Simulation summary

GGA-PBEsol gives Fe5Co3PtNi in Amm2, orthorhombic (+2% (001) biaxial strain, out-of-plane dimension fixed) a net magnetic moment of 1.88 μB/atom.

MACE-MPA-0 (machine-learned potential) predicts that AlLuTa2O8 in P2, monoclinic has a volume of 11.6 Å³/atom.

GGA-PBE predicts that ordered Cs1.5Rb1.5OBr in Fmmm, orthorhombic (+3% (001) biaxial strain, out-of-plane dimension fixed) has an energy relative to the unstrained cell of 7.217 meV/atom and a mean in-plane stress, positive in tension of 0.985 GPa.

DFT-LDA gives ordered NiGa0.5Al0.5 in Fm-3m, cubic a density of states within about 0.2 eV of the Fermi level of 0.404 states/eV per atom and a mean Fermi velocity of 7.466 10⁵ m/s.

GGA-PBEsol predicts that lithium calcium orthosilicate (Li2CaSiO4) in P3121, trigonal has a formation energy of -2.77 eV/atom.

GGA-PBE predicts that Ti3NbN4 in I4/mmm, tetragonal (+1% biaxial strain parallel to (110)) has a calculated band gap of 0.00 eV.

GGA-PBE predicts that rock-salt lead(II) telluride has a calculated smallest direct gap of 0.802 eV. In the lab, it shows a smallest direct gap of 0.32 eV (rocksalt, 300 K).

SCAN gives a 2D form of ordered WS0.5Se1.5 a work function of 5.27 eV.

GGA-PBE gives Tm2V3Mn2Ga12 in R-3m a lattice constant a of 9.012 Å and a lattice constant c of 13.55 Å.

EAM (force field) gives WPt3 in I4/mmm (-2.25% biaxial strain in the (001) plane) a volume of 15.8 Å³/atom.

GGA-PBE gives ordered Si0.5Ge0.5 in Pmm2, orthorhombic a formation energy of 0.02 eV/atom.

GGA-PBE predicts that VMoC2 in R-3m, rhombohedral has a density of states within about 0.2 eV of the Fermi level of 0.558 states/eV per atom and a mean Fermi velocity of 5.133 10⁵ m/s.

optB88-vdW predicts that LuHgSn in F-43m, cubic has a density of states within about 0.2 eV of the Fermi level of 0.625 states/eV per atom and a mean Fermi velocity of 5.864 10⁵ m/s.

r2SCAN+rVV10 predicts that MoNbTe4 in P-6m2, hexagonal (remark: doubtful: it includes the strain energy of another functional's geometry) has a formation energy of -0.40 eV/atom.

GGA-PBE gives ordered Mg0.75Zn0.25O in Pm-3m, cubic (remark: without LO-TO splitting) a highest zone-center phonon frequency of 506 cm-1.

SevenNet-0+D3(BJ) (machine-learned potential) predicts that Mg2PBr in R3m, rhombohedral has a formation energy of -0.84 eV/atom.